Computed values

| Crystal | Space group | Case | Method | Remark | Result |
|---|---|---|---|---|---|
| α-quartz germanium oxide | - | (0001)-oriented surface, 9.6 Å slab | optB88-vdW | - | CBM depth below vacuum 5.1 eV |
| InGaSbAs | P3m1 | Se_{Sb} defect, 25% Se-doped | LDA | - | unit-cell edge length a 4.246 angstrom; lattice parameter c 7.003 angstrom; mean dopant-site bond length (CN = 4) 2.675 angstrom; ΔV/V (per-atom volumes) -1.525 % |
| GeHfO4 | P6_3mc | (10-10)-oriented surface, 5.2 Å slab | WC | doubtful: it includes the strain energy of another functional's geometry | surface energy 1.2 J m⁻² |
| Au4Pb2P3Sb | Cm | - | PBEsol | - | unit-cell edge length a 11.61 angstrom; b-axis lattice constant 3.373 angstrom; lattice parameter c 11.64 angstrom; D_calc 10.33 g/cm3; ⟨dNN⟩ 2.431 angstrom; angle between the a and c axes of the conventional cell 92.32 deg |
| AgIn | C2/m | (100) surface, 14.4 Å film | rev-vdW-DF2 | - | work function φ 4.2 eV |
| Ti3Ta2Si3 | Ama2 | Al substituting for Si (site 3 of 3), 1 in 12 | rev-vdW-DF2 | doubtful: it includes the strain energy of another functional's geometry | substitutional energy 1.1 eV |
| ordered InSe0.5S0.5 | P6_3mc | 2D form, 1 monolayer | r2SCAN+D3(BJ) | - | cleaving energy 0.3 J m⁻² |
| Ag11CuSn4 | Pmm2 | - | SevenNet-l3i5 (machine-learned potential) | - | Voigt–Reuss–Hill shear modulus 10.86 GPa; E_Hill 31.19 GPa; Poisson's ratio (Voigt–Reuss–Hill average) 0.436 |